Calculated properties

Crystal, Space group, Functional, Volume [Å^3/atom]
Ba2HfOS3, P4/nmm, r2SCAN meta-GGA, 25.5